Formula  Theory  Remark  Result
I4/m Ti5Te4(100) on P21/c Ba2TiO4(10-1)  r2SCAN+rVV10  -  shortest distance across 1.95 Å; interface dipole 1.41 eV
Ti on AlGaSb2(110)  DFT (r2SCAN)  -  interface energy -0.20 J/m²
amorphous Zn0.9Hf0.1O0.8N0.2 on Ge  r2SCAN with hybrid band edges  a learned potential made the glass; this method failed its lab check  electron barrier 0.204 eV; hole barrier 1.706 eV
AgMg(110)/MgF2(100)  r2SCAN+rVV10  this method failed a lab check: a work of adhesion's change between two substrates  work of separation 0.42 J/m²; work of adhesion (at most twice the metal's surface energy) 0.42 J/m²; contact angle 128 degrees
Ag3Cr electrode on amorphous SiO2  DFT (r2SCAN)  a learned potential made the glass  effective work function 4.033 eV; work function of the parted electrode 4.056 eV; unrelaxed work of separation 0.501 J/m²
Ag(111)/NbN(110)  r2SCAN+rVV10  -  spacing 2.38 Å
P41212 TeO2(101) on Pbcn AlTaO4(010)  r2SCAN+rVV10  -  work of separation 1.15 J/m²; shortest distance across 1.85 Å; interface dipole -0.57 eV
orthorhombic LaLuO3(001)/rhombohedral NaHF2(01-12) stack  r2SCAN+rVV10  -  work of separation 1.03 J/m²; shortest distance across 2.20 Å; interface dipole 1.01 eV
Pt3Sn(111)/Ta3N5(110)  r2SCAN+rVV10  this method failed its lab check  work of separation 1.61 J/m²; work of adhesion (at most twice the metal's surface energy) 1.61 J/m²; contact angle 93 degrees
tetragonal TaAs(101)/cubic Y3Al5O12(110) stack  r2SCAN+rVV10  -  shortest distance across 1.84 Å
GaN(0001)–ZrSi2 interface  DFT (r2SCAN)  -  interface energy 1.07 J/m²
GaP(001)–HfRh interface  r2SCAN with HSE06 band edges  this method failed its lab check  electron barrier 0.94 eV; hole barrier 1.30 eV
AlGaN2(0001)–LaRh2 interface  DFT (r2SCAN)  -  interface energy 1.04 J/m²
orthorhombic Cr3C(010)/cubic GaN(110) stack  r2SCAN+rVV10  this method failed a lab check: work of separation  work of separation 4.29 J/m²
rhombohedral Ni3C(01-12)/monoclinic MgWO4(010) stack  r2SCAN+rVV10  this method failed a lab check: work of separation  work of separation 1.39 J/m²
tetragonal Mg2NF(001)/tetragonal PbTiO3(210) stack  r2SCAN+rVV10  -  shortest distance across 1.93 Å; interface dipole 0.13 eV